| Formula | Space group | Theory | Bulk modulus [GPa] |
|---|---|---|---|
| RbPdVS4 | I4/mcm | r2SCAN+rVV10 | 20 |
| SrCaIrGa | R3m | r2SCAN+rVV10 | 33 |